Simulation summary

Ag2Zn3Al2 [C2/m, No. 12] | DFT-LDA | density of states within about 0.4 eV of the Fermi level: 0.327 states/eV per atom
Mg4RhAg [P4/mmm, No. 123] | r2SCAN meta-GGA | density of states within about 0.4 eV of the Fermi level: 0.275 states/eV per atom
Nb6PtAl [Pm-3, No. 200] | r2SCAN+SOC | density of states within about 0.4 eV of the Fermi level: 1.111 states/eV per atom
Ag6Zn6Sn [C2/m, No. 12], neutral interstitial B atom (B_i), 26-atom host supercell | DFT (PBEsol) | density of states within about 0.4 eV of the Fermi level: 0.251 states/eV per atom
MnFe2Ga3 [Cmmm, No. 65], Ru-for-Fe substitution (Ru_Fe), 1 in every 12 substituted | r2SCAN meta-GGA | density of states within about 0.4 eV of the Fermi level: 0.416 states/eV per atom | spin polarisation near the Fermi level: -5.42 % | net spin moment of the cell: 1.137 μB | largest spin moment on one atom: 3.387 μB
Hf2ZrN2 [R3m], O substituting for N (site 1 of 2), 1 in 14 | vdW-DF2 | density of states within about 0.4 eV of the Fermi level: 0.596 states/eV per atom
Ga6AlSn [P4/mmm, No. 123], neutral Ga antisite on the Sn site (Ga_Sn), 32-atom host supercell | DFT-LDA | density of states within about 0.4 eV of the Fermi level: 0.488 states/eV per atom
Zr2IrCo3 [R-3m, No. 166], neutral Ir monovacancy (V_Ir), 24-atom host supercell | vdW-DF-cx | density of states within about 0.4 eV of the Fermi level: 1.261 states/eV per atom | net spin moment of the cell: 0.028 μB | largest spin moment on one atom: 0.006 μB
LaSc2Ga2 [I4/mmm, No. 139], Nb-for-Sc substitution (Nb_Sc), 1 in every 10 substituted | optB88-vdW | density of states within about 0.4 eV of the Fermi level: 1.020 states/eV per atom
LaCuGa [P31m, No. 157], neutral Cu monovacancy (V_Cu) (next to 3 Ga and 6 La), 27-atom host supercell | r2SCAN+SOC | density of states within about 0.4 eV of the Fermi level: 0.564 states/eV per atom
Ba7GaBi2O2 [I4/mmm, No. 139] | DFT (PBEsol) | density of states within about 0.4 eV of the Fermi level: 0.481 states/eV per atom
Ag2Cu3Al8 [Cmmm, No. 65] | WC | density of states within about 0.4 eV of the Fermi level: 0.267 states/eV per atom